Simulation summary

HSE12 gives the (001) surface of GaAlCl4 in P21/c (9.4 Å film) a CBM depth below vacuum of 2.13 eV. HSE12s predicts that a sheet of W2MoS4Te2 in Cm (2 layers) (remark: doubtful) has a CBM depth below vacuum of 3.16 eV. rVV10 gives a sheet of RhTeBr in C2/m (2 layers) a CBM depth below vacuum of 4.66 eV. HISS+SOC gives a 2D slab of RhSbSe4 in C2/m, No. 12 (2-layer slab) a CBM depth below vacuum of 5.05 eV.